Relaxed structures from a DFT study of the reaction Si-H* + GaMe3 → Si-Me* + GaHMe2 (ligand's swap with surface hydrogen) on Si(100)-(2×1), with one H on each dimer atom

They can include metastable forms, forms that only their symmetry keeps from distorting, and reference structures, such as a clean host or a free molecule. Many lattices were held, and may come from another functional. Learned potentials proposed many of the starting structures, and made any amorphous part.

A slab (3 C, 1 Ga, 33 H and 56 Si atoms), relaxed in r2SCAN+rVV10 with the first 32 atoms held:
93
Lattice="10.8715 0 0 0 10.8715 0 0 0 27.5" pbc="T T F"
H 0.806 0.806 6.006
H 6.239 0.804 6
H 1.912 1.912 6.006
H 7.35 1.914 6
H 3.524 3.524 6.006
H 8.957 3.522 6
H 4.63 4.63 6.006
H 10.068 4.632 6
H 0.804 6.239 6
H 6.242 6.242 6.006
H 7.348 7.348 6.006
H 1.914 7.35 6
H 3.522 8.957 6
H 8.959 8.959 6.006
H 4.632 10.068 6
H 10.066 10.066 6.006
Si 0 0 6.928
Si 5.436 0 6.928
Si 2.718 2.718 6.928
Si 8.154 2.718 6.928
Si 0 5.436 6.928
Si 5.436 5.436 6.928
Si 2.718 8.154 6.928
Si 8.154 8.154 6.928
Si 4.077 1.359 8.287
Si 9.513 1.359 8.287
Si 1.359 4.077 8.287
Si 6.795 4.077 8.287
Si 4.077 6.795 8.287
Si 9.513 6.795 8.287
Si 1.359 9.513 8.287
Si 6.795 9.513 8.287
Si 8.131 0.025 9.643
Si 5.461 2.695 9.642
Si 10.847 2.741 9.643
Si 8.177 5.411 9.64
Si 2.695 5.46 9.643
Si 0.025 8.131 9.643
Si 5.413 8.177 9.642
Si 2.74 10.848 9.641
Si 1.359 1.359 10.913
Si 4.08 4.078 10.914
Si 6.795 6.791 10.911
Si 9.515 9.515 10.915
Si 6.798 1.363 11.083
Si 9.511 4.077 11.082
Si 1.36 6.795 11.083
Si 4.075 9.513 11.079
Si 0.003 0.002 12.234
Si 2.72 2.718 12.223
Si 5.439 5.434 12.233
Si 8.157 8.147 12.22
Si 5.433 0.005 12.475
Si 8.152 2.723 12.49
Si 0 5.434 12.48
Si 2.72 8.154 12.483
Si 9.598 1.295 13.728
Si 4 1.439 13.716
Si 1.44 4 13.713
Si 6.717 4.157 13.736
Si 4.157 6.719 13.722
Si 9.435 6.868 13.718
Si 6.862 9.429 13.699
Si 1.287 9.59 13.724
Si 2.218 0.507 14.941
Si 0.522 2.215 14.944
Si 4.922 3.225 14.943
Si 3.223 4.931 14.937
Si 7.648 5.95 14.948
Si 5.945 7.65 14.939
Si 10.373 8.65 14.939
Si 8.67 10.345 14.888
H 2.602 0.134 16.334
H 0.167 2.606 16.336
H 5.278 2.836 16.337
H 2.838 5.31 16.328
H 8.028 5.588 16.343
H 5.568 8.044 16.328
H 10.73 8.285 16.34
H 8.225 10.681 16.284
H 8.152 2.68 16.362
C 8.236 2.662 17.456
H 0.101 0.332 17.613
H 9.084 3.299 17.724
H 7.322 3.109 17.856
H 6.004 0.045 18.139
Ga 8.474 0.811 18.102
C 10.288 0.118 18.44
H 7.068 9.583 18.639
H 10.293 9.913 18.624
C 6.901 10.661 18.71
H 10.704 0.612 19.326
H 6.699 0.023 19.761

A slab (3 C, 1 Ga, 33 H and 56 Si atoms), relaxed in r2SCAN+rVV10 with the first 32 atoms held:
93
Lattice="10.8715 0 0 0 10.8715 0 0 0 27.5" pbc="T T F"
H 0.806 0.806 6.006
H 6.239 0.804 6
H 1.912 1.912 6.006
H 7.35 1.914 6
H 3.524 3.524 6.006
H 8.957 3.522 6
H 4.63 4.63 6.006
H 10.068 4.632 6
H 0.804 6.239 6
H 6.242 6.242 6.006
H 7.348 7.348 6.006
H 1.914 7.35 6
H 3.522 8.957 6
H 8.959 8.959 6.006
H 4.632 10.068 6
H 10.066 10.066 6.006
Si 0 0 6.928
Si 5.436 0 6.928
Si 2.718 2.718 6.928
Si 8.154 2.718 6.928
Si 0 5.436 6.928
Si 5.436 5.436 6.928
Si 2.718 8.154 6.928
Si 8.154 8.154 6.928
Si 4.077 1.359 8.287
Si 9.513 1.359 8.287
Si 1.359 4.077 8.287
Si 6.795 4.077 8.287
Si 4.077 6.795 8.287
Si 9.513 6.795 8.287
Si 1.359 9.513 8.287
Si 6.795 9.513 8.287
Si 8.129 0.026 9.645
Si 5.461 2.693 9.646
Si 10.845 2.739 9.637
Si 8.175 5.411 9.643
Si 2.697 5.457 9.64
Si 0.022 8.133 9.642
Si 5.416 8.179 9.638
Si 2.743 10.85 9.643
Si 1.351 1.357 10.911
Si 4.078 4.076 10.917
Si 6.797 6.802 10.913
Si 9.51 9.515 10.916
Si 6.797 1.36 11.093
Si 9.498 4.055 11.078
Si 1.361 6.794 11.073
Si 4.099 9.527 11.077
Si 10.864 0.003 12.234
Si 2.711 2.714 12.223
Si 5.44 5.442 12.226
Si 8.149 8.162 12.234
Si 10.86 5.418 12.448
Si 2.736 8.166 12.449
Si 5.457 0 12.508
Si 8.155 2.697 12.513
Si 3.989 1.43 13.723
Si 1.41 3.997 13.698
Si 6.722 4.164 13.728
Si 4.156 6.743 13.699
Si 9.44 6.846 13.683
Si 1.307 9.584 13.684
Si 9.579 1.246 13.767
Si 6.907 9.449 13.764
Si 2.198 0.5 14.935
Si 0.505 2.209 14.939
Si 4.861 3.288 14.863
Si 3.171 4.982 14.897
Si 7.653 5.957 14.936
Si 5.945 7.652 14.938
Si 10.422 8.602 14.873
Si 8.729 10.296 15.02
H 6.759 1.32 15.447
H 2.557 0.112 16.328
H 0.157 2.596 16.339
H 5.097 3.049 16.349
H 2.818 5.336 16.304
H 8.042 5.603 16.331
H 5.561 8.004 16.339
H 10.824 8.203 16.258
Ga 6.402 1.725 16.936
C 8.517 10.503 16.896
H 8.746 0.652 17.216
H 8.444 3.287 17.24
H 7.506 10.236 17.217
H 9.21 9.84 17.418
H 4.794 10.61 17.352
C 5.122 0.605 17.93
C 7.586 3.003 17.854
H 7.049 3.916 18.124
H 4.235 1.178 18.213
H 7.955 2.553 18.781
H 5.592 0.252 18.852

A slab (3 C, 1 Ga, 33 H and 56 Si atoms), relaxed in r2SCAN+rVV10 with the first 32 atoms held:
93
Lattice="10.8715 0 0 0 10.8715 0 0 0 27.5" pbc="T T F"
H 0.806 0.806 6.005
H 6.239 0.804 6
H 1.912 1.912 6.005
H 7.35 1.914 6
H 3.524 3.524 6.005
H 8.957 3.522 6
H 4.63 4.63 6.005
H 10.068 4.632 6
H 0.804 6.239 6
H 6.242 6.242 6.005
H 7.348 7.348 6.005
H 1.914 7.35 6
H 3.522 8.957 6
H 8.959 8.959 6.005
H 4.632 10.068 6
H 10.066 10.066 6.005
Si 0 0 6.928
Si 5.436 0 6.928
Si 2.718 2.718 6.928
Si 8.154 2.718 6.928
Si 0 5.436 6.928
Si 5.436 5.436 6.928
Si 2.718 8.154 6.928
Si 8.154 8.154 6.928
Si 4.077 1.359 8.287
Si 9.513 1.359 8.287
Si 1.359 4.077 8.287
Si 6.795 4.077 8.287
Si 4.077 6.795 8.287
Si 9.513 6.795 8.287
Si 1.359 9.513 8.287
Si 6.795 9.513 8.287
Si 8.129 0.024 9.642
Si 5.46 2.694 9.642
Si 10.847 2.741 9.641
Si 8.177 5.412 9.641
Si 2.696 5.458 9.642
Si 0.023 8.13 9.642
Si 5.413 8.178 9.641
Si 2.741 10.849 9.641
Si 1.359 1.36 10.913
Si 4.078 4.075 10.915
Si 6.794 6.795 10.912
Si 9.511 9.513 10.914
Si 6.795 1.359 11.084
Si 9.509 4.073 11.08
Si 1.36 6.794 11.079
Si 4.08 9.516 11.08
Si 0 0.001 12.228
Si 2.719 2.715 12.228
Si 5.439 5.434 12.227
Si 8.152 8.153 12.227
Si 5.434 0.005 12.487
Si 8.149 2.719 12.488
Si 10.87 5.431 12.474
Si 2.724 8.155 12.474
Si 9.595 1.29 13.725
Si 3.998 1.439 13.73
Si 1.432 3.999 13.712
Si 6.714 4.155 13.728
Si 4.156 6.721 13.712
Si 9.435 6.861 13.71
Si 6.863 9.429 13.724
Si 1.292 9.59 13.71
Si 2.21 0.503 14.942
Si 0.516 2.21 14.942
Si 4.912 3.242 14.939
Si 3.214 4.94 14.925
Si 7.651 5.941 14.942
Si 5.944 7.636 14.942
Si 10.387 8.638 14.921
Si 8.69 10.334 14.896
H 5.432 0.166 16.243
H 2.568 0.118 16.336
H 0.152 2.59 16.336
H 7.965 2.695 16.302
H 5.265 2.896 16.341
H 2.835 5.319 16.319
H 8.034 5.577 16.336
H 5.564 7.999 16.336
H 10.745 8.281 16.325
H 8.368 10.654 16.331
C 5.537 0.16 17.334
C 7.98 2.55 17.388
H 4.78 0.848 17.724
H 8.996 2.735 17.744
H 5.304 10.027 17.694
H 7.324 3.315 17.816
Ga 7.338 0.751 17.884
H 8.14 9.496 19.115
H 9.416 10.733 19.137
C 8.339 10.566 19.209
H 8.027 10.87 20.215

A slab (3 C, 1 Ga, 33 H and 56 Si atoms), relaxed in r2SCAN+rVV10 with the first 32 atoms held:
93
Lattice="10.8715 0 0 0 10.8715 0 0 0 27.5" pbc="T T F"
H 0.806 0.806 6.005
H 6.239 0.804 6
H 1.912 1.912 6.005
H 7.35 1.914 6
H 3.524 3.524 6.005
H 8.957 3.522 6
H 4.63 4.63 6.005
H 10.068 4.632 6
H 0.804 6.239 6
H 6.242 6.242 6.005
H 7.348 7.348 6.005
H 1.914 7.35 6
H 3.522 8.957 6
H 8.959 8.959 6.005
H 4.632 10.068 6
H 10.066 10.066 6.005
Si 0 0 6.928
Si 5.436 0 6.928
Si 2.718 2.718 6.928
Si 8.154 2.718 6.928
Si 0 5.436 6.928
Si 5.436 5.436 6.928
Si 2.718 8.154 6.928
Si 8.154 8.154 6.928
Si 4.077 1.359 8.287
Si 9.513 1.359 8.287
Si 1.359 4.077 8.287
Si 6.795 4.077 8.287
Si 4.077 6.795 8.287
Si 9.513 6.795 8.287
Si 1.359 9.513 8.287
Si 6.795 9.513 8.287
Si 8.131 0.024 9.642
Si 5.46 2.695 9.642
Si 10.847 2.741 9.642
Si 8.178 5.41 9.64
Si 2.695 5.459 9.642
Si 0.024 8.131 9.642
Si 5.412 8.177 9.642
Si 2.739 10.848 9.641
Si 1.357 1.358 10.915
Si 4.079 4.078 10.913
Si 6.793 6.789 10.91
Si 9.513 9.514 10.915
Si 6.798 1.362 11.083
Si 9.511 4.076 11.083
Si 1.359 6.795 11.082
Si 4.074 9.512 11.079
Si 10.87 0.001 12.236
Si 2.719 2.718 12.222
Si 5.438 5.433 12.232
Si 8.155 8.147 12.219
Si 5.432 0.004 12.474
Si 8.151 2.723 12.491
Si 10.87 5.435 12.48
Si 2.718 8.153 12.483
Si 9.596 1.295 13.732
Si 3.999 1.437 13.715
Si 1.438 4 13.713
Si 6.716 4.156 13.736
Si 4.155 6.719 13.72
Si 9.432 6.868 13.718
Si 6.861 9.427 13.698
Si 1.284 9.59 13.725
Si 2.219 0.506 14.941
Si 0.523 2.215 14.946
Si 4.921 3.223 14.942
Si 3.223 4.93 14.935
Si 7.645 5.95 14.949
Si 5.942 7.65 14.939
Si 10.369 8.65 14.939
Si 8.664 10.345 14.891
H 2.606 0.131 16.333
H 0.17 2.606 16.339
H 8.122 2.675 16.349
H 5.276 2.835 16.337
H 2.843 5.308 16.328
H 8.027 5.589 16.344
H 5.563 8.045 16.328
H 10.724 8.284 16.34
H 8.214 10.678 16.288
C 8.241 2.677 17.439
H 0.048 0.221 17.497
H 9.101 3.311 17.668
H 7.344 3.138 17.859
Ga 8.487 0.833 18.107
H 6.018 0.081 18.187
C 10.308 0.141 18.402
H 7.071 9.634 18.748
H 10.312 9.97 18.726
C 6.915 10.716 18.766
H 10.81 0.74 19.17
H 6.718 0.132 19.805

A slab (3 C, 1 Ga, 33 H and 56 Si atoms), relaxed in r2SCAN+rVV10 with the first 32 atoms held:
93
Lattice="10.8715 0 0 0 10.8715 0 0 0 27.5" pbc="T T F"
H 0.806 0.806 6.005
H 6.239 0.804 6
H 1.912 1.912 6.005
H 7.35 1.914 6
H 3.524 3.524 6.005
H 8.957 3.522 6
H 4.63 4.63 6.005
H 10.068 4.632 6
H 0.804 6.239 6
H 6.242 6.242 6.005
H 7.348 7.348 6.005
H 1.914 7.35 6
H 3.522 8.957 6
H 8.959 8.959 6.005
H 4.632 10.068 6
H 10.066 10.066 6.005
Si 0 0 6.928
Si 5.436 0 6.928
Si 2.718 2.718 6.928
Si 8.154 2.718 6.928
Si 0 5.436 6.928
Si 5.436 5.436 6.928
Si 2.718 8.154 6.928
Si 8.154 8.154 6.928
Si 4.077 1.359 8.287
Si 9.513 1.359 8.287
Si 1.359 4.077 8.287
Si 6.795 4.077 8.287
Si 4.077 6.795 8.287
Si 9.513 6.795 8.287
Si 1.359 9.513 8.287
Si 6.795 9.513 8.287
Si 8.13 0.023 9.643
Si 5.459 2.694 9.641
Si 10.848 2.742 9.642
Si 8.178 5.412 9.641
Si 2.694 5.459 9.642
Si 0.023 8.13 9.642
Si 5.413 8.178 9.642
Si 2.742 10.848 9.641
Si 1.361 1.36 10.912
Si 4.077 4.076 10.912
Si 6.795 6.793 10.912
Si 9.512 9.512 10.915
Si 6.794 1.36 11.082
Si 9.512 4.077 11.082
Si 1.357 6.796 11.082
Si 4.076 9.513 11.081
Si 0.003 0.001 12.225
Si 2.719 2.718 12.227
Si 5.436 5.433 12.225
Si 8.154 8.149 12.228
Si 5.432 0.003 12.482
Si 8.15 2.722 12.483
Si 10.87 5.435 12.483
Si 2.718 8.154 12.481
Si 9.597 1.291 13.715
Si 3.998 1.438 13.724
Si 1.437 3.999 13.718
Si 6.716 4.158 13.724
Si 4.153 6.714 13.713
Si 9.432 6.868 13.726
Si 6.861 9.429 13.715
Si 1.286 9.595 13.718
Si 2.21 0.51 14.946
Si 0.509 2.215 14.944
Si 4.929 3.226 14.943
Si 3.225 4.928 14.937
Si 5.934 7.643 14.939
Si 10.376 8.654 14.936
Si 8.672 10.352 14.9
Si 7.642 5.943 14.951
H 2.592 0.13 16.337
H 0.124 2.614 16.328
H 5.305 2.85 16.337
H 2.846 5.311 16.329
H 8.016 5.558 16.343
H 5.527 8.03 16.32
H 10.766 8.289 16.327
H 8.254 10.773 16.283
H 0.166 10.582 17.589
H 7.243 8.237 17.92
H 8.983 7.876 17.953
H 6.178 0.48 18.182
H 7.352 1.814 18.235
C 10.456 0.142 18.41
H 10.551 1.229 18.368
C 8.192 8.481 18.403
Ga 8.58 10.412 18.36
C 7.11 0.826 18.636
H 0.052 10.667 19.338
H 8.106 8.172 19.452
H 6.928 0.943 19.71

A slab (3 C, 1 Ga, 33 H and 56 Si atoms), relaxed in r2SCAN+rVV10 with the first 32 atoms held:
93
Lattice="10.8715 0 0 0 10.8715 0 0 0 27.5" pbc="T T F"
H 0.806 0.806 6.006
H 6.239 0.804 6
H 1.912 1.912 6.006
H 7.35 1.914 6
H 3.524 3.524 6.006
H 8.957 3.522 6
H 4.63 4.63 6.006
H 10.068 4.632 6
H 0.804 6.239 6
H 6.242 6.242 6.006
H 7.348 7.348 6.006
H 1.914 7.35 6
H 3.522 8.957 6
H 8.959 8.959 6.006
H 4.632 10.068 6
H 10.066 10.066 6.006
Si 0 0 6.928
Si 5.436 0 6.928
Si 2.718 2.718 6.928
Si 8.154 2.718 6.928
Si 0 5.436 6.928
Si 5.436 5.436 6.928
Si 2.718 8.154 6.928
Si 8.154 8.154 6.928
Si 4.077 1.359 8.287
Si 9.513 1.359 8.287
Si 1.359 4.077 8.287
Si 6.795 4.077 8.287
Si 4.077 6.795 8.287
Si 9.513 6.795 8.287
Si 1.359 9.513 8.287
Si 6.795 9.513 8.287
Si 8.13 0.024 9.643
Si 5.46 2.694 9.643
Si 10.849 2.741 9.642
Si 8.177 5.412 9.641
Si 2.695 5.459 9.643
Si 0.023 8.131 9.642
Si 5.413 8.178 9.641
Si 2.742 10.849 9.641
Si 1.359 1.358 10.913
Si 4.078 4.076 10.915
Si 6.796 6.795 10.913
Si 9.512 9.513 10.915
Si 6.795 1.36 11.084
Si 9.51 4.074 11.08
Si 1.359 6.796 11.08
Si 4.08 9.515 11.08
Si -0.001 0.002 12.228
Si 2.718 2.717 12.229
Si 5.437 5.437 12.228
Si 8.152 8.154 12.229
Si 8.156 2.713 12.488
Si 10.867 5.434 12.475
Si 2.72 8.159 12.475
Si 5.442 10.869 12.486
Si 9.592 1.279 13.729
Si 3.995 1.425 13.724
Si 1.427 3.999 13.713
Si 6.728 4.161 13.723
Si 4.156 6.728 13.712
Si 9.435 6.868 13.714
Si 6.876 9.434 13.729
Si 1.285 9.591 13.714
Si 2.202 0.508 14.943
Si 0.507 2.214 14.944
Si 4.902 3.253 14.891
Si 3.205 4.95 14.923
Si 7.646 5.952 14.943
Si 5.94 7.647 14.944
Si 10.375 8.651 14.928
Si 8.676 10.35 14.941
H 5.613 0.004 16.312
H 2.567 0.127 16.337
H 8.158 2.548 16.32
H 0.143 2.598 16.337
H 5.227 2.929 16.324
H 2.85 5.306 16.328
H 8.025 5.585 16.337
H 5.555 8.01 16.337
H 10.754 8.272 16.321
H 8.323 10.703 16.342
C 5.597 0.147 17.399
C 8.013 2.557 17.406
H 8.76 1.875 17.827
H 8.227 3.565 17.769
H 6.272 10.268 17.823
H 4.586 10.808 17.755
Ga 6.197 1.96 17.894
H 4.058 2.851 19.035
H 5.33 4.092 19.071
C 5.13 3.022 19.163
H 5.389 2.727 20.187

A slab (1 C, 26 H and 56 Si atoms), relaxed in r2SCAN+rVV10 with the first 32 atoms held:
83
Lattice="10.8715 0 0 0 10.8715 0 0 0 27.5" pbc="T T F"
H 0.806 0.806 6.006
H 6.239 0.804 6
H 1.912 1.912 6.006
H 7.35 1.914 6
H 3.524 3.524 6.006
H 8.957 3.522 6
H 4.63 4.63 6.006
H 10.068 4.632 6
H 0.804 6.239 6
H 6.242 6.242 6.006
H 7.348 7.348 6.006
H 1.914 7.35 6
H 3.522 8.957 6
H 8.959 8.959 6.006
H 4.632 10.068 6
H 10.066 10.066 6.006
Si 0 0 6.928
Si 5.436 0 6.928
Si 2.718 2.718 6.928
Si 8.154 2.718 6.928
Si 0 5.436 6.928
Si 5.436 5.436 6.928
Si 2.718 8.154 6.928
Si 8.154 8.154 6.928
Si 4.077 1.359 8.287
Si 9.513 1.359 8.287
Si 1.359 4.077 8.287
Si 6.795 4.077 8.287
Si 4.077 6.795 8.287
Si 9.513 6.795 8.287
Si 1.359 9.513 8.287
Si 6.795 9.513 8.287
Si 8.131 0.023 9.642
Si 5.459 2.695 9.641
Si 10.849 2.742 9.642
Si 8.178 5.413 9.642
Si 2.695 5.459 9.642
Si 0.025 8.129 9.641
Si 5.413 8.177 9.642
Si 2.741 10.848 9.642
Si 1.358 1.358 10.914
Si 4.077 4.077 10.914
Si 6.796 6.796 10.914
Si 9.513 9.511 10.912
Si 6.795 1.36 11.08
Si 9.513 4.077 11.081
Si 1.36 6.794 11.082
Si 4.077 9.512 11.081
Si 2.717 2.717 12.227
Si 5.438 5.435 12.227
Si 8.157 8.153 12.227
Si 0.001 10.867 12.226
Si 8.157 2.716 12.48
Si 0.001 5.435 12.483
Si 2.719 8.152 12.483
Si 5.438 10.869 12.479
Si 9.584 1.267 13.716
Si 4.001 1.433 13.716
Si 1.436 3.998 13.722
Si 6.721 4.153 13.717
Si 4.157 6.716 13.72
Si 9.439 6.873 13.722
Si 6.885 9.442 13.718
Si 1.281 9.586 13.72
Si 2.209 0.506 14.934
Si 0.501 2.205 14.931
Si 4.932 3.221 14.932
Si 3.228 4.926 14.937
Si 7.647 5.944 14.936
Si 5.947 7.65 14.932
Si 10.353 8.673 14.933
Si 8.644 10.381 14.981
H 2.59 0.132 16.329
H 0.126 2.58 16.327
H 5.314 2.84 16.325
H 2.853 5.303 16.332
H 8.02 5.562 16.331
H 5.57 8.025 16.328
H 10.739 8.289 16.326
C 8.15 0.009 16.743
H 8.321 1.077 16.905
H 7.092 10.674 16.922
H 8.734 10.328 17.483

A free molecule (2 C, 1 Ga and 7 H atoms), relaxed in r2SCAN+rVV10:
10
pbc="F F F"
H 0.568 -0.683 -2.099
Ga 0.189 -0.237 -0.65
C -1.488 -0.863 0.141
H -1.685 -1.91 -0.098
H -2.316 -0.282 -0.282
H -1.511 -0.732 1.225
C 1.378 0.985 0.312
H 2.414 0.636 0.273
H 1.361 1.965 -0.177
H 1.089 1.119 1.355
